ordered Ta0.75Nb0.25W in Cmmm, orthorhombic
functional: r2SCAN
atomic volume: 16.8 Å³ per atom